DFT results

HSE predicts that F on O's site in amorphous In-Ga oxide (In:Ga = 3:1) (at an O site originally bonded to Ga at 1.89 Å, Ga at 1.98 Å, In at 2.15 Å, In at 2.45 Å) (remark: a learned potential made the glass; not checked against measurements; one site in one model; includes a lasting rearrangement of the glass) has a Fermi level, counted upwards from the conduction band minimum, at which the ion takes two electrons and parts into a neutral O vacancy and a distant ion (charge +1) of 1.12 eV.